1. ScI3O9 in P63: DFT-r2SCAN (remark: without LO-TO splitting) maximum zone-center phonon frequency (no LO-TO splitting) 850 cm-1